crystal & space group & system & functional & remark & result \\
\hline
NbTi2B4 & Immm & neutral Nb monovacancy (V(Nb)), 35-atom cell, from the pure elements & DFT (r2SCAN) & - & ΔEf 5.27 eV \\
ZrHfSi2 & Amm2 & As-for-Si substitution (As(Si)) (next to 4 Hf, 2 Si and 3 Zr), 1 in 12 & DFT-PBEsol & - & energy of substitution 0.53 eV \\
Pt2Ta & I4/mmm & - & HSE03+SOC & - & DOS within ~0.2 eV of EF 0.342 states/eV per atom; Fermi-surface average of vF 5.682 10⁵ m/s \\
NiRu4 & Immm & (001) facet, 19.6 Å film & DFT (r2SCAN) & - & surface energy σ 2.80 J m⁻² \\
InMnLa3S7 & P63 & - & B1WC & not the ground state & net magnetization 0.42 μB per atom \\
GdTaO4 & P2/c & Ge substituting for Ta, 1 in 4 & DFT (r2SCAN) & - & total spin magnetic moment of the cell 27 μB; max. atomic spin moment ms 6.932 μB \\
AlCoGd3S7 & P63 & neutral S monovacancy (V(S)) (site 3 of 3), 24-atom cell, from the pure elements & MACE-MPA-0 (machine-learned potential) & - & ΔEf 2.11 eV \\
ZnIr2Fe & P4/mmm & Cd-for-Zn substitution (Cd(Zn)), 1 in 8 & DFT-PBEsol & - & DOS within ~0.4 eV of EF 0.916 states/eV per atom; spin polarization near the Fermi level 0.52 %; total spin magnetic moment of the cell 0.231 μB; max. atomic spin moment ms 2.151 μB \\
LaCaSrBaTe4 & P2/m & - & DFT-PBEsol & - & K0 42 GPa \\
Co3Si2Ge & P-3m1 & - & PET-OMat-S (machine-learned potential) & - & mean atomic volume 11.4 Å3/atom \\
Ag5Au4Pd & P4/mmm & neutral Pd antisite on the Au site (Pd(Au)) (site 2 of 2), 40-atom cell & DFT-PBEsol & - & DOS within ~0.4 eV of EF 0.325 states/eV per atom \\
AuKO2 & Cmcm & (100) facet, 10.8 Å film & WC & - & ionization potential 3.67 eV \\
Sn2Pb3MgSe6 & P3m1 & neutral Sn monovacancy (V(Sn)) (site 1 of 2), 36-atom cell & DFT (r2SCAN) & - & average displacement of first-nearest-neighbor atoms away from the defect site 0.077 Å; maximum atomic displacement in the host lattice 0.144 Å \\
MnInF3 & Ama2 & (010) facet, 13.5 Å film & optB88-vdW & not the ground state & net magnetization 1.00 μB per atom \\
GaHgRbF6 & P312 & - & DFT (r2SCAN) & - & length of lattice vector a 5.710 Å; unit-cell edge length c 5.804 Å \\
Mo3TaS6Te2 & Cm & - & DFT (r2SCAN) & - & DOS within ~0.4 eV of EF 0.272 states/eV per atom \\